Crystal  Case  Functional  Remark  D(0 K) [eV]
the gas-phase dissociation Mo(PF3)4⁺ → Mo(PF3)3⁺ + PF3  -  ωB97M-V//ωB97X-D3(BJ)  not checked against measurements  1.33
the gas-phase dissociation MoO2S⁻ → MoO2⁻ + S  -  ωB97M-V//ωB97X-D3(BJ)  not checked against measurements  5.46
dissociation of AsF2Cl⁻ into AsF2 and Cl⁻ in the gas phase  -  ωB97M-V//ωB97X-D3(BJ)  not checked against measurements  1.13
C2F5Cl⁺ → CF2ClCF2⁺ + F (gas phase)  parent molecule: chloropentafluoroethane  ωB97M-V//ωB97X-D3(BJ)  not checked against measurements  2.30
breakup of the free negative ion GeHI3⁻ into GeI3⁻ and H fragments  -  ωB97M-V//ωB97X-D3(BJ)  not checked against measurements  1.26
NO2⁺ → NO⁺ + O (gas phase)  -  ωB97M-V//ωB97X-D3(BJ)  not checked against measurements  2.79
gas-phase dissociation Se(SiMe3)F⁺ → SeF + SiMe3⁺  -  ωB97M-V//ωB97X-D3(BJ)  not checked against measurements  0.98
the gas-phase dissociation Al(NEtMe)3⁺ → Al(NEtMe)2⁺ + NEtMe  -  ωB97M-V//ωB97X-D3(BJ)  not checked against measurements  2.19
breakup of the free Ir(NH2)2⁻ ion into separated Ir(NH2) and NH2⁻ fragments  -  ωB97M-V//ωB97X-D3(BJ)  not checked against measurements  4.00
the gas-phase dissociation Mg(OH)(OiPr)⁻ → Mg(OH) + OiPr⁻  -  ωB97M-V//ωB97X-D3(BJ)  not checked against measurements  2.67
gas-phase dissociation InH(OMe)2⁺ (rearranged) → In(OMe)2 + H⁺  -  ωB97M-V//ωB97X-D3(BJ)  not checked against measurements  8.14
gas-phase dissociation SiMe3(CH2tBu)⁺ → SiMe3⁺ + CH2tBu  -  ωB97M-V//ωB97X-D3(BJ)  not checked against measurements  1.21
breakup of the free negative ion ZrCl2(NH2)⁻ into ZrCl(NH2)⁻ and Cl fragments  -  ωB97M-V//ωB97X-D3(BJ)  not checked against measurements  5.35
dissociation of BBrI⁻ into BBr and I⁻ in the gas phase  -  ωB97M-V//ωB97X-D3(BJ)  not checked against measurements  0.71
AsH2I⁺ → AsHI⁺ + H (gas phase)  -  ωB97M-V//ωB97X-D3(BJ)  not checked against measurements; the ion may have a lower form  2.10
gas-phase dissociation Al(iBu)Cl2⁺ → Al(iBu)Cl + Cl⁺  -  ωB97M-V//ωB97X-D3(BJ)  not checked against measurements  8.90